DFT results

## HfZrTiGeO8 [Pmmm, No. 47]
PBEsol results
remark: doubtful: it includes the strain energy of another functional's geometry
ΔE_mix vs. Pmmm Hf2TiGeO8 and Pmmm Zr2TiGeO8: -0.021 meV per atom